DFT results

- polar o-phase of Hf₀.₅Zr₀.₅O₂ (Pca2₁), (111) film at +2% biaxial strain, one quasi-random Hf16Zr16O64 cell, uniform polarization reversal through the tetragonal structure: HSE06 on r2SCAN+rVV10 geometries (remark: not checked against measurements) switching barrier 46.2 meV per formula unit
- wurtzite GaN with Y on 16.7% of the cation sites, (0001) film at +2% biaxial strain, one quasi-random Ga40Y8N48 cell, uniform polarization reversal through the layered hexagonal structure: HSE06 on r2SCAN+rVV10 geometries (remark: not checked against measurements) switching barrier 365.7 meV per formula unit
- wurtzite GaN with 16.7% Gd on the cation sublattice, (0001) film at -1% biaxial strain, one quasi-random Ga40Gd8N48 cell, uniform polarization reversal through the layered hexagonal structure: HSE06 on r2SCAN+rVV10 geometries (remark: not checked against measurements) switching barrier 496.4 meV per formula unit
- polar orthorhombic (Pca21) Hf₀.₅Zr₀.₅O₂ with Mg on 3.12% of the cation sites and compensating vacancies on 1.56% of the O sites, (001) film at +2% biaxial strain, one quasi-random Zr16Hf15MgO63 cell, uniform polarization reversal with oxygen crossing the cation planes, through Pbcm: HSE06 on r2SCAN+rVV10 geometries (remark: not checked against measurements) switching barrier 184.9 meV per formula unit
- In/Nb co-substituted Pca2₁ HfO₂ (In on 3.12% of cation sites, Nb on 3.12% of cation sites), stress-free, one quasi-random Hf30InNbO64 cell, uniform polarization reversal with the polar and spacer layers swapping roles: HSE06 on r2SCAN+rVV10 geometries (remark: not checked against measurements; may be too low, as this method's own top may lie elsewhere) switching barrier 37.9 meV per formula unit
- wurtzite AlN with 16.7% La on the cation sublattice, (0001) film at +2% biaxial strain, one quasi-random Al40La8N48 cell, uniform polarization reversal through the layered hexagonal structure: DFT (LDA) (remark: not checked against measurements) switching barrier 327.1 meV per formula unit, energy of the reversed state relative to the start, with the dopants left in place 10.0 meV per formula unit, spontaneous polarization (half the charge switched along c) 113.8 μC/cm²
- wurtzite AlN with 33.3% In on the cation sublattice, (0001) film at -2% biaxial strain, one quasi-random Al32In16N48 cell, lowest unconstrained path found for polarization reversal in 48 formula units: r2SCAN+rVV10 (remark: not checked against measurements) switching barrier 99.9 meV per formula unit
- Si-doped polar orthorhombic Hf₀.₅Zr₀.₅O₂ (Pca2₁) with Si on 6.25% of cation sites, (001) film at -2% biaxial strain, one quasi-random Hf15Zr15Si2O64 cell, uniform polarization reversal through the tetragonal structure: r2SCAN+rVV10 (remark: not checked against measurements) switching barrier 37.9 meV per formula unit, energy of the reversed state relative to the start, with the dopants left in place 4.1 meV per formula unit, spontaneous polarization (half the charge switched along c) 50.1 μC/cm²